DFT results

pristine (010) surface of β-Ga2O3, ordered monolayer of the thiol C18H38S (R-SH → RS* + H*, R = octadecyl, H* on a surface anion), grafting density 1.46 molecules/nm², 1 per simulation cell by BEEF-vdW on rev-vdW-DF2 geometries (remark: this kind of calculation missed its lab check; such changes were mostly too negative; includes a rearrangement of the surface) → change in work function on coating (the step in the vacuum level, with no band bending) -0.05 eV
bare Nb(110) substrate, ordered monolayer of the carboxylic acid C7H6O2 (R-COOH → RCOO* + ½ H2, R = phenyl), grafting density 4.34 molecules/nm², 2 per simulation cell by r²SCAN+rVV10 on rev-vdW-DF2 geometries (remark: this kind of calculation missed its lab check; such changes were mostly too negative; a carboxylate has bent over, and binds through its carbon too) → change in work function on coating -1.31 eV
bare Rh(111), ordered monolayer of the phosphonic acid C11H23O3P (R-PO(OH)2 → RPO3H* + ½ H2, R = undec-10-enyl), 4.6 molecules per nm², 2 per cell by r²SCAN+rVV10 on rev-vdW-DF2 geometries (remark: this kind of calculation missed its lab check; such changes were mostly too negative) → change in work function on coating -1.44 eV
hydroxylated monoclinic ZrO2(-111) surface carrying 4.5 bridging OH per nm², ordered monolayer of the silanetriol C6H8O3Si (O-H* + R-Si(OH)3 → O-Si(OH)2R* + H2O, R = phenyl), grafting density 4.51 molecules/nm², 2 per simulation cell by rev-vdW-DF2 (remark: this kind of calculation missed its lab check; such changes were mostly too negative; the silanes aren't cross-linked; includes a rearrangement of the surface) → change in work function on coating (the step in the vacuum level, with no band bending) -0.37 eV
H-capped diamond(111), each top C atom bonded to exactly one H, ordered monolayer of the alkyne C10H18 (C-H* + R-C≡CH → C-CH=CHR*, R = octyl), grafting density 4.56 molecules/nm², 1 per simulation cell by BEEF-vdW on rev-vdW-DF2 geometries (remark: this kind of calculation missed its lab check; such changes were mostly too negative) → change in work function on coating (the step in the vacuum level, with no band bending) -0.47 eV
bare Ta(110) substrate, ordered monolayer of the phosphonic acid C10H6F17O3P (R-PO(OH)2 → RPO3* + H2, R = 1H,1H,2H,2H-perfluorodecyl), grafting density 3.26 molecules/nm², 1 per simulation cell by rev-vdW-DF2 (remark: this kind of calculation missed its lab check; such changes were mostly too negative) → change in work function on coating -0.88 eV
clean rutile GeO2(110) slab, ordered monolayer of the carboxylic acid C9H18O2 (R-COOH → RCOO* + H*, R = octyl, H* on a surface anion), grafting density 3.74 molecules/nm², 2 per simulation cell by BEEF-vdW on rev-vdW-DF2 geometries (remark: this kind of calculation missed its lab check; sensitive to the slab's thickness; such changes were mostly too negative) → change in work function on coating (the step in the vacuum level, with no band bending) -2.44 eV
bare Ir(111), ordered monolayer of the alkyne C10H18 (R-C≡CH → RCC* + ½ H2, R = octyl), 3.93 molecules per nm², 1 per cell by BEEF-vdW on rev-vdW-DF2 geometries (remark: this kind of calculation missed its lab check; such changes were mostly too negative) → change in work function on coating -1.74 eV
β-Si3N4(0001) with 6.0 OH and 6.0 NH per nm², ordered monolayer of the silanetriol C12H25F3O3Si (O-H* + R-Si(OH)3 → O-Si(OH)2R* + H2O, R = 12,12,12-trifluorododecyl), 4 molecules per nm², 2 per cell by r²SCAN+rVV10 on rev-vdW-DF2 geometries (remark: this kind of calculation missed its lab check; such changes were mostly too negative; the silanes aren't cross-linked) → change in work function on coating (the step in the vacuum level, with no band bending) 0.68 eV
Si(110), with one H on each top Si atom, ordered monolayer of the alkyne C10H18 (Si-H* + R-C≡CH → Si-CH=CHR*, R = octyl), 3.19 molecules per nm², 2 per cell by rev-vdW-DF2 (remark: this kind of calculation missed its lab check; such changes were mostly too negative) → change in work function on coating (the step in the vacuum level, with no band bending) -0.76 eV
bare Ni(111) substrate, ordered monolayer of C6H6O (R-OH → RO* + ½ H2, R = phenyl), grafting density 3.21 molecules/nm², 1 per simulation cell by rev-vdW-DF2 (remark: this kind of calculation missed its lab check; such changes were mostly too negative) → change in work function on coating -1.48 eV
clean (110) facet of RuO2, ordered monolayer of the thiol C18H38S (R-SH → RS* + H*, R = octadecyl, H* on a surface anion), grafting density 2.55 molecules/nm², 1 per simulation cell by optB88-vdW on rev-vdW-DF2 geometries (remark: this kind of calculation missed its lab check; r2SCAN+rVV10's magnetism here may be an artefact; such changes were mostly too negative; noisy by about 0.05 eV; without spin, though the layer may be magnetic) → change in work function on coating -0.74 eV
bare Cu(110) substrate, ordered monolayer of the thiol C8H18S (R-SH → RS* + ½ H2, R = octyl), grafting density 5.58 molecules/nm², 1 per simulation cell by rev-vdW-DF2 (remark: this kind of calculation missed its lab check; without the metal adatoms that real thiolates bind; such changes were mostly too negative; a thicker slab binds a little more weakly) → change in work function on coating -0.71 eV
bare Ag(111), ordered monolayer of the thiol C7H8S (R-SH → RS* + ½ H2, R = benzyl), 4.63 molecules per nm², 2 per cell by rev-vdW-DF2 (remark: this kind of calculation missed its lab check; without the metal adatoms that real thiolates bind; such changes were mostly too negative) → change in work function on coating -0.70 eV
bare Al(111) substrate, ordered monolayer of the thiol C6H5F9S (R-SH → RS* + ½ H2, R = 1H,1H,2H,2H-perfluorohexyl), grafting density 3.63 molecules/nm², 1 per simulation cell by r²SCAN+rVV10 on rev-vdW-DF2 geometries (remark: this kind of calculation missed its lab check; such changes were mostly too negative; a thicker slab binds a little more weakly) → change in work function on coating 0.76 eV
bare W(110), ordered monolayer of the phosphonic acid C18H39O3P (R-PO(OH)2 → RPO3H* + ½ H2, R = octadecyl), 3.54 molecules per nm², 1 per cell by optB88-vdW on rev-vdW-DF2 geometries (remark: this kind of calculation missed its lab check; such changes were mostly too negative; noisy by about 0.05 eV) → change in work function on coating -2.10 eV
bare Pt(111) substrate, ordered monolayer of the carboxylic acid C12H24O2 (R-COOH → RCOO* + ½ H2, R = undecyl), grafting density 4.28 molecules/nm², 2 per simulation cell by rev-vdW-DF2 (remark: this kind of calculation missed its lab check; such changes were mostly too negative) → change in work function on coating -2.01 eV
bare rutile SnO2(110), ordered monolayer of the carboxylic acid C7HF5O2 (R-COOH → RCOO* + H*, R = pentafluorophenyl, H* on a surface anion), 3.11 molecules per nm², 2 per cell by r²SCAN+rVV10 on rev-vdW-DF2 geometries (remark: this kind of calculation missed its lab check; sensitive to the slab's thickness; such changes were mostly too negative) → change in work function on coating (the step in the vacuum level, with no band bending) -0.71 eV
clean wurtzite ZnO(10-10), ordered monolayer of the phosphonic acid C6H6F9O3P (R-PO(OH)2 → RPO3H* + H*, R = 1H,1H,2H,2H-perfluorohexyl, H* on a surface anion), grafting density 1.99 molecules/nm², 1 per simulation cell by r²SCAN+rVV10 on rev-vdW-DF2 geometries (remark: this kind of calculation missed its lab check; such changes were mostly too negative) → change in work function on coating (the step in the vacuum level, with no band bending) -0.12 eV
clean (10-10) facet of AlN, ordered monolayer of the sulfonic acid C6H6O3S (R-SO3H → RSO3* + H*, R = phenyl, H* on a surface anion), grafting density 2.59 molecules/nm², 2 per simulation cell by optB88-vdW on rev-vdW-DF2 geometries (remark: this kind of calculation missed its lab check; such changes were mostly too negative) → change in work function on coating (the step in the vacuum level, with no band bending) -0.96 eV
clean (10-10) facet of GaN, ordered monolayer of the sulfonic acid C4H10O3S (R-SO3H → RSO3* + H*, R = butyl, H* on a surface anion), grafting density 3.04 molecules/nm², 1 per simulation cell by BEEF-vdW on rev-vdW-DF2 geometries (remark: this kind of calculation missed its lab check; such changes were mostly too negative) → change in work function on coating (the step in the vacuum level, with no band bending) -0.13 eV
unpassivated (0001) face of hexagonal La2O3, ordered monolayer of the alcohol C8H18O (R-OH → RO* + H*, R = octyl, H* on a surface anion), grafting density 4.99 molecules/nm², 2 per simulation cell by optB88-vdW on rev-vdW-DF2 geometries (remark: this kind of calculation missed its lab check; such changes were mostly too negative; includes a rearrangement of the surface) → change in work function on coating (the step in the vacuum level, with no band bending) -0.96 eV
bare CoSi2(111), ending in a Si-Co-Si trilayer, ordered monolayer of the thiol C10H5F17S (R-SH → RS* + ½ H2, R = 1H,1H,2H,2H-perfluorodecyl), grafting density 2.34 molecules/nm², 2 per simulation cell by BEEF-vdW on rev-vdW-DF2 geometries (remark: this kind of calculation missed its lab check; such changes were mostly too negative) → change in work function on coating -0.28 eV
bare tetragonal SrTiO3(001), TiO2-ended, ordered monolayer of the sulfonic acid C4H10O3S (R-SO3H → RSO3* + H*, R = butyl, H* on a surface anion), grafting density 3.3 molecules/nm², 1 per simulation cell by r²SCAN+rVV10 on rev-vdW-DF2 geometries (remark: this kind of calculation missed its lab check; such changes were mostly too negative) → change in work function on coating (the step in the vacuum level, with no band bending) 0.67 eV
clean (110) facet of RuAl, ordered monolayer of the amine C18H39N (R-NH2 → RNH2*, R = octadecyl), grafting density 3.99 molecules/nm², 1 per simulation cell by rev-vdW-DF2 (remark: this kind of calculation missed its lab check; r2SCAN+rVV10's magnetism here may be an artefact; such changes were mostly too negative) → change in work function on coating -2.60 eV
clean (110) facet of NiAl, ordered monolayer of the phosphonic acid C6H7O3P (R-PO(OH)2 → RPO3H* + ½ H2, R = phenyl), grafting density 4.33 molecules/nm², 2 per simulation cell by optB88-vdW on rev-vdW-DF2 geometries (remark: this kind of calculation missed its lab check; such changes were mostly too negative; noisy by about 0.05 eV) → change in work function on coating -2.00 eV
bare Mo(110) substrate, ordered monolayer of the amine C6H7N (R-NH2 → RNH2*, R = phenyl), grafting density 4.09 molecules/nm², 2 per simulation cell by rev-vdW-DF2 (remark: this kind of calculation missed its lab check; such changes were mostly too negative) → change in work function on coating -2.13 eV
H-passivated Ge(111) surface with one H per top-layer Ge, ordered monolayer of the alkyne C20H38 (Ge-H* + R-C≡CH → Ge-CH=CHR*, R = octadecyl), grafting density 3.61 molecules/nm², 1 per simulation cell by r²SCAN+rVV10 on rev-vdW-DF2 geometries (remark: this kind of calculation missed its lab check; such changes were mostly too negative) → change in work function on coating (the step in the vacuum level, with no band bending) -0.87 eV
bare (0001) surface of θ-TaN ending in an Ta layer, ordered monolayer of the thiol C6H6S (R-SH → RS* + ½ H2, R = phenyl), grafting density 3.36 molecules/nm², 1 per simulation cell by BEEF-vdW on rev-vdW-DF2 geometries (remark: this kind of calculation missed its lab check; such changes were mostly too negative; a ring has leant over, and binds through its carbons) → change in work function on coating -1.75 eV